crystal	symmetry	case	method	remark	result
hR6-CaSi₂	-	neutral Hᵢ defect, 24-atom cell, Si-rich growth conditions	revTPSS	doubtful: it includes the strain energy of another functional's geometry	formation energy 0.26 eV
Ba2Pd6GaAl	R-3	(11-20) surface, 13.3 Å film	r²SCAN	-	computed bandgap energy 0.00 eV
LaPd₄Sn₆	-	thin (001)-oriented layer, approximately 10 Å thick, indexed in the ordered unit cell, with In on the outermost Sn sites	r²SCAN	-	work function 4.37 eV
MgCdZn3Te5	Cm	(010) surface, 8.8 Å film	WC	-	computed bandgap energy 1.99 eV
FePt₃Ni₃	R3m	-	PET-OMat-S (machine-learned potential)	without LO-TO splitting	highest phonon wavenumber at q = 0 (without LO–TO splitting) 273 cm-1
Fe3Co3Ni	I4mm	-	r²SCAN	-	density of electronic states g(E) within roughly 0.2 eV on either side of the Fermi level 0.667 states/eV per atom; electron spin polarization in an energy window around EF -58.91 %; maximum local spin moment 2.912 μ_B
TiCoAl₂(11-20) surface	R-3m	thickness t = 8.3 Å	r²SCAN	-	work function 3.74 eV
NaBa₂O₆At	Fm-3m	-	GGA-PBEsol	-	ΔHf -1.83 eV atom⁻¹
TlSnGaF₆	P3	Pb_{Sn} defect, site fraction 1/6	r²SCAN	-	unit-cell parameter a 5.695 Å; lattice parameter c 5.241 Å; average of the 3 shortest interatomic distances from the doping site 2.428 Å; relative change in volume per atom -0.496 %
Ta2WMn	-	(100) film, about 9 Å thick ({110} on the underlying cubic axes), with Re for the outermost Mn	HSE	-	computed bandgap energy 0.00 eV
YbPd2	Fd-3m	-	SevenNet-l3i5 (machine-learned potential)	-	Voigt–Reuss–Hill shear modulus 31.92 GPa; VRH-averaged elastic modulus E 87.18 GPa; stiffness matrix element C11 137.1 GPa; stiffness matrix element C12 93.71 GPa; stiffness matrix element C44 41.34 GPa; highest Γ-point phonon frequency of the simulation cell 262.6 cm-1
Ta₅NbN₃	R3	neutral v_{Nb} defect, 36-atom cell, chemical potentials of the pure elements	SCAN+rVV10	doubtful: it includes the strain energy of another functional's geometry	formation energy 2.30 eV
Pb2CdS3	Cmcm	(001) surface, 5.8 Å film	HSE	-	ionization energy 5.02 eV
LiFeSn₂O₆	R3	-	SevenNet-0 (machine-learned potential)	-	stiffness matrix element C44 63.48 GPa; highest Γ-point phonon frequency of the simulation cell 642.1 cm-1; Poisson's ratio (Voigt–Reuss–Hill average) 0.284; vL (polycrystal) 6.017 km/s; S-wave velocity of the polycrystalline material 3.303 km/s; θD from elastic constants 486.0 K
In₄Al₃P₆As	R3m	neutral P_{In} defect (site 2 of 4), 42-atom cell, chemical potentials of the pure elements	r2SCAN+D3(BJ)-ATM	-	formation energy 2.65 eV
monoclinic WO₃	P2₁/c	Lu_{W} defect (site 2 of 2), site fraction 1/8	r²SCAN	-	unit-cell parameter a 7.725 Å; b lattice parameter 7.796 Å; lattice parameter c 10.78 Å; average of the 6 shortest interatomic distances from the doping site 2.142 Å; relative change in volume per atom 6.456 %